Interstitial Cr in Ge4Se3S [P-1] (an ordered alloy) was studied in r2SCAN+rVV10, where its d_min(Cr–S), q = +3 equals 2.33 Å, its d_min(Cr–S), q = +2 equals 2.34 Å, its d_min(Cr–S), q = +1 equals 2.28 Å and its d_min(Cr–S), q = 0 equals 2.27 Å.

Within DFT-r2SCAN, the chromium interstitial in cubic CdS [No. 216] is found to have a d_min(Cr–S), q = +3 of 2.30 Å and a d_min(Cr–S), q = +2 of 2.39 Å.